DFT results

HISS+SOC run on MoPtPdNi (P4mm), (110) surface, 3.8 Å film finished: work function = 4.79 eV
r2SCAN run on HfTaCN (R-3m), (11-20) surface, 4.8 Å film finished: work function = 3.73 eV
r2SCAN run on MgY4Zn2Al (R-3m), (10-10) surface, 7.3 Å film finished: work function = 3.33 eV
EV93 run on MgLa4Cu (P4/mmm), (101) surface, 10.6 Å film finished: work function = 2.49 eV
HSEsol run on Ba₃Sr (112̄0) surface (P6̄m2, No. 187), thickness t = 8.6 Å finished: work function = 2.36 eV
r2SCAN run on AgBrCl (Cm, No. 8), freestanding sheet, 4L (remark: doubtful) finished: work function = 6.54 eV
MS-B86bl run on PtB (101̄0) surface (P3̄m1, No. 164), thickness t = 10.6 Å finished: work function = 5.30 eV
PBEsol run on Hf₄VC₅, (001)-cut slab, ~11 Å slab cut parallel to the {100} planes of the cubic parent structure finished: work function = 4.00 eV
PBEsol run on Ti₄Fe₅Ga (110) surface (P4/mmm, No. 123), thickness t = 8.2 Å finished: work function = 4.58 eV
PBEsol run on Fe (Fm-3m), (111) surface, 5.9 Å film finished: work function = 5.30 eV [experimental value: Fe (Im-3m): work function = 4.3 eV (single crystal, (111) face)]
MGGAC run on Nb2CrMn (Fm-3m), (110) surface, 4.3 Å film finished: work function = 4.50 eV
MS2 run on InCuGa₂O₄ (112̄0) surface (P6̄m2, No. 187), thickness t = 7.5 Å finished: work function = 4.34 eV
PBEsol run on Li₂CuSn₂, (001)-cut slab, ca. 10 Å thick, outermost lithium exchanged for indium finished: work function = 4.31 eV
r2SCAN run on Sr₂Ag₂In (010) surface (C2/c, No. 15), thickness t = 12.2 Å finished: work function = 2.94 eV
HSE06 run on Au₂Sn (101) surface (I4/mmm, No. 139), thickness t = 10.2 Å (remark: doubtful) finished: work function = 4.26 eV
r2SCAN+SOC run on GeSiCSn (Pmm2), (100) surface, 5.4 Å film finished: work function = 4.61 eV
MS0 run on Sc₂TiMnSi₂ (001) surface (P4̄m2, No. 115), thickness t = 14.1 Å (remark: doubtful) finished: work function = 2.76 eV
HSE06 run on Cr₃B₂ (101) surface (P4/mbm, No. 127), thickness t = 8.9 Å finished: work function = 4.26 eV
HISS run on Pt₃Pd₂, (110)-cut slab, t_film ≈ 8 Å, surface ∥ parent {100}_cubic, outermost Pd → Au finished: work function = 5.63 eV
SOGGA run on Fe5B2 (Cmmm), (100) surface, 7.2 Å film finished: work function = 4.30 eV
LDA run on HfNbSnS₆ (P312, No. 149), freestanding sheet, 2L finished: work function = 6.25 eV
HSE06 run on TaNb2Mo3 (Amm2), (010) surface, 9.6 Å film finished: work function = 3.66 eV
HSE06 run on LaYGa₂ (110) surface (P4/mmm, No. 123), thickness t = 20.5 Å finished: work function = 3.23 eV
r2SCAN run on Ag6ZnSn2 (Immm), (110) surface, 8.5 Å film finished: work function = 4.23 eV